With PBEsol, we obtain for SnCaZn2Hf4O12 (Immm) (remark: doubtful: the cell and its end members may not have kept one structure) an E_mix (ref. SnZn₃Hf₄O₁₂ and SnCa₃Hf₄O₁₂, both Im3̄) of 9.576 meV/atom.